Calculated properties

[r²SCAN] amorphous InGaZnO4 with a low mass density of 5.24 g cm⁻³, O atom (of a hydroxyl; neighbours Zn at 2.03 Å (which has 4 O), Zn at 2.05 Å (4 O), In at 2.15 Å (5 O); H at 0.969 Å; 0.97 Å from the defect) at an O vacancy holding two H (charge +2; as one H on metal and a hydroxyl; the missing O was bonded to 2 Ga and 1 Zn; nearest metals Ga at 1.8 Å, Zn at 2.0 Å, Ga at 2.7 Å, Zn at 3.1 Å and Zn at 3.6 Å) (remark: not checked against measurements; a learned potential made the glass; without the cell's charged background, about 0.2 eV higher per unit of positive charge; with the core hole its sign may differ): initial-state O 1s binding-energy shift (relative to its element's mean in the defect-free film) = 1.28 eV, initial-state O 1s binding-energy shift (relative to the same atom without the defect) = 2.22 eV
[r²SCAN] amorphous InGaZnO_x (In/Ga/Zn molar ratio 1/3/2), O atom (bonded to 2 Ga and 1 Zn; 2.93 Å from the defect) at an O vacancy (charge +2; the missing O was bonded to 2 Ga and 1 Zn; nearest metals Ga at 2.3 Å, Zn at 2.7 Å, Ga at 3.2 Å, Ga at 3.4 Å and Zn at 3.5 Å) (remark: not checked against measurements; a learned potential made the glass; without the cell's charged background, about 0.2 eV higher per unit of positive charge; with the core hole its sign may differ): initial-state O 1s binding-energy shift (relative to its element's mean in the defect-free film) = 0.46 eV, initial-state O 1s binding-energy shift (relative to the same atom without the defect) = 0.35 eV
[r²SCAN] amorphous Ga-Zn oxide (Ga:Zn = 5:1), O atom (neighbours Ga at 1.85 Å (which has 4 O), Ga at 1.92 Å (4 O), Ga at 1.99 Å (4 O); 2.22 Å from the defect) at an O vacancy (charge +2; the missing O was bonded to 4 Ga; nearest metals Ga at 1.9 Å, Ga at 2.1 Å, Ga at 2.2 Å, Ga at 2.4 Å and Ga at 3.6 Å) (remark: not checked against measurements; a learned potential made the glass; without the cell's charged background, about 0.2 eV higher per unit of positive charge; with the core hole its sign may differ): initial-state O 1s binding-energy shift (relative to its element's mean in the defect-free film) = 1.04 eV, initial-state O 1s binding-energy shift (relative to the same atom without the defect) = 1.13 eV
[r²SCAN] a-InZnO (In:Zn = 1:1), O atom (bonded to 3 In and 1 Zn; 3.74 Å from the defect) at an O vacancy (charge 0; the missing O was bonded to 2 In and 3 Zn; nearest metals Zn at 1.7 Å, In at 2.0 Å, Zn at 2.2 Å, Zn at 2.6 Å and In at 2.6 Å) (remark: not checked against measurements; a learned potential made the glass; with the core hole its sign may differ): initial-state O 1s binding-energy shift (relative to its element's mean in the defect-free film) = 0.29 eV, initial-state O 1s binding-energy shift (relative to the same atom without the defect) = -0.20 eV
[r²SCAN] a-InZnO (In:Zn = 1:2), O atom (bonded to 2 In and 2 Zn; 3.72 Å from the defect) at an O vacancy (charge +2; the missing O was bonded to 1 In and 3 Zn; nearest metals Zn at 2.0 Å, Zn at 2.2 Å, In at 2.4 Å, Zn at 2.7 Å and Zn at 3.3 Å) (remark: not checked against measurements; a learned potential made the glass; includes a lasting rearrangement of the glass; without the cell's charged background, about 0.2 eV higher per unit of positive charge; with the core hole its sign may differ): initial-state O 1s binding-energy shift (relative to its element's mean in the defect-free film) = -0.39 eV, initial-state O 1s binding-energy shift (relative to the same atom without the defect) = -0.11 eV
[r²SCAN] amorphous Ga-Zn oxide (Ga:Zn = 1:5), O atom (bonded to 4 Zn; 2.86 Å from the defect) at an O vacancy holding one H (charge +1; as H on metal; the missing O was bonded to 4 Zn; nearest metals Zn at 1.7 Å, Zn at 2.1 Å, Zn at 2.7 Å, Zn at 2.7 Å and Ga at 3.2 Å) (remark: not checked against measurements; a learned potential made the glass; without the cell's charged background, about 0.2 eV higher per unit of positive charge; with the core hole its sign may differ): initial-state O 1s binding-energy shift (relative to its element's mean in the defect-free film) = 0.86 eV, initial-state O 1s binding-energy shift (relative to the same atom without the defect) = 0.24 eV
[r²SCAN] amorphous InGaZnO_x (In/Ga/Zn molar ratio 1/3/6), O atom (bonded to 4 Zn; 3.68 Å from the defect) at an O vacancy (charge 0; the missing O was bonded to 1 Ga and 3 Zn; nearest metals Ga at 1.6 Å, Zn at 1.6 Å, Zn at 1.9 Å, Zn at 2.5 Å and Zn at 3.3 Å) (remark: not checked against measurements; a learned potential made the glass; with the core hole its sign may differ): initial-state O 1s binding-energy shift (relative to its element's mean in the defect-free film) = -0.14 eV, initial-state O 1s binding-energy shift (relative to the same atom without the defect) = 0.07 eV
[r²SCAN] amorphous InGaZnO_x (In/Ga/Zn molar ratio 4/2/3), O atom (bonded to 4 In; to 3 In without the defect; 2.69 Å from the defect) at an O vacancy holding one H (charge -1; as H on metal; the missing O was bonded to 3 In; nearest metals In at 1.7 Å, In at 2.1 Å, In at 2.3 Å, Ga at 3.0 Å and Zn at 3.1 Å) (remark: not checked against measurements; a learned potential made the glass; it may ionize in a larger cell; metals trap two of the electrons, and in HSE06 such forms are almost never as stable as charge +1; without the cell's charged background, about 0.2 eV higher per unit of positive charge; with the core hole its sign may differ): initial-state O 1s binding-energy shift (relative to its element's mean in the defect-free film) = -0.06 eV, initial-state O 1s binding-energy shift (relative to the same atom without the defect) = 0.54 eV
[r²SCAN] amorphous InGaZnO_x (In/Ga/Zn molar ratio 3/1/2), O atom (bonded to 2 Ga and 1 Zn; to 1 In and 2 Ga without the defect; 4.00 Å from the defect) at interstitial H (charge +1; as a hydroxyl; nearest metals Zn at 2.3 Å, Zn at 2.4 Å, In at 2.6 Å, In at 2.6 Å and In at 2.8 Å) (remark: not checked against measurements; a learned potential made the glass; without the cell's charged background, about 0.2 eV higher per unit of positive charge; with the core hole its sign may differ): initial-state O 1s binding-energy shift (relative to its element's mean in the defect-free film) = 0.56 eV, initial-state O 1s binding-energy shift (relative to the same atom without the defect) = 0.09 eV
[r²SCAN] amorphous In-Ga oxide (In:Ga = 1:1), O atom (bonded to 4 In; 3.39 Å from the defect) at an O vacancy (charge +2; the missing O was bonded to 2 In and 1 Ga; nearest metals In at 2.1 Å, Ga at 2.5 Å, In at 2.6 Å, In at 3.2 Å and In at 3.3 Å) (remark: not checked against measurements; a learned potential made the glass; includes a lasting rearrangement of the glass; without the cell's charged background, about 0.2 eV higher per unit of positive charge; with the core hole its sign may differ): initial-state O 1s binding-energy shift (relative to its element's mean in the defect-free film) = 0.20 eV, initial-state O 1s binding-energy shift (relative to the same atom without the defect) = -0.04 eV
[r²SCAN] amorphous InGaZnO_x (In/Ga/Zn molar ratio 2/1/3), O atom (bonded to 1 In, 1 Ga and 1 Zn; 2.83 Å from the defect) at interstitial H (charge +1; as a hydroxyl; nearest metals Zn at 2.5 Å, Zn at 2.5 Å, In at 2.7 Å, Zn at 2.7 Å and In at 3.0 Å) (remark: not checked against measurements; a learned potential made the glass; without the cell's charged background, about 0.2 eV higher per unit of positive charge; with the core hole its sign may differ): initial-state O 1s binding-energy shift (relative to its element's mean in the defect-free film) = 0.11 eV, initial-state O 1s binding-energy shift (relative to the same atom without the defect) = -0.08 eV
[r²SCAN] amorphous InGaZnO_x (In/Ga/Zn molar ratio 1/1/2), O atom (bonded to 1 In and 2 Zn; 3.50 Å from the defect) at an O vacancy (charge 0; the missing O was bonded to 1 In and 3 Zn; nearest metals In at 1.6 Å, Zn at 1.8 Å, Zn at 2.3 Å, Zn at 2.4 Å and Ga at 3.6 Å) (remark: not checked against measurements; a learned potential made the glass; with the core hole its sign may differ): initial-state O 1s binding-energy shift (relative to its element's mean in the defect-free film) = -0.75 eV, initial-state O 1s binding-energy shift (relative to the same atom without the defect) = -0.11 eV
[r²SCAN] amorphous In-Ga-Zn oxide (In:Ga:Zn = 2:3:1), O atom (bonded to 1 In, 2 Ga and 1 Zn; to 1 In and 2 Ga without the defect; 2.78 Å from the defect) at an O vacancy (charge +2; the missing O was bonded to 2 In, 1 Ga and 1 Zn; nearest metals Ga at 1.7 Å, Zn at 2.1 Å, In at 2.4 Å, In at 2.5 Å and In at 3.5 Å) (remark: not checked against measurements; a learned potential made the glass; includes a lasting rearrangement of the glass; without the cell's charged background, about 0.2 eV higher per unit of positive charge; with the core hole its sign may differ): initial-state O 1s binding-energy shift (relative to its element's mean in the defect-free film) = 0.09 eV, initial-state O 1s binding-energy shift (relative to the same atom without the defect) = 0.13 eV
[r²SCAN] amorphous In-Ga-Zn oxide (In:Ga:Zn = 5:1:6), O atom (bonded to 2 In and 2 Zn; 2.70 Å from the defect) at interstitial H (charge +1; as a hydroxyl; nearest metals Zn at 2.5 Å, Zn at 2.6 Å, In at 2.6 Å, In at 2.6 Å and In at 2.8 Å) (remark: not checked against measurements; a learned potential made the glass; without the cell's charged background, about 0.2 eV higher per unit of positive charge; with the core hole its sign may differ): initial-state O 1s binding-energy shift (relative to its element's mean in the defect-free film) = 0.12 eV, initial-state O 1s binding-energy shift (relative to the same atom without the defect) = -0.08 eV
[r²SCAN] a-InGaO (In:Ga = 2:1), O atom (bonded to 1 In and 2 Ga; 3.65 Å from the defect) at interstitial H (charge +1; as a hydroxyl; nearest metals In at 2.5 Å, In at 2.6 Å, Ga at 2.6 Å, In at 2.6 Å and In at 2.7 Å) (remark: not checked against measurements; a learned potential made the glass; without the cell's charged background, about 0.2 eV higher per unit of positive charge; with the core hole its sign may differ): initial-state O 1s binding-energy shift (relative to its element's mean in the defect-free film) = -0.68 eV, initial-state O 1s binding-energy shift (relative to the same atom without the defect) = 0.07 eV
[r²SCAN] amorphous In-Ga-Zn oxide (In:Ga:Zn = 10:1:1), O atom (bonded to 3 In and 1 Zn; 3.13 Å from the defect) at an O vacancy holding one H (charge -1; as H on metal; the missing O was bonded to 3 In and 1 Zn; nearest metals In at 1.7 Å, In at 2.0 Å, In at 2.3 Å, In at 3.5 Å and In at 3.9 Å) (remark: not checked against measurements; a learned potential made the glass; it may ionize in a larger cell; metals trap two of the electrons, and in HSE06 such forms are almost never as stable as charge +1; without the cell's charged background, about 0.2 eV higher per unit of positive charge; with the core hole its sign may differ): initial-state O 1s binding-energy shift (relative to its element's mean in the defect-free film) = -0.25 eV, initial-state O 1s binding-energy shift (relative to the same atom without the defect) = -0.01 eV